DFT results

Formula, Space group, Method, Result
La5AlSi2, No. 140, DFT-r2SCAN, calculated band gap 0.0 eV
CaTaIr2Al, I-4m2, DFT-r2SCAN, interband ε2 (3 eV) 13; interband ε2 (5 eV) 9.1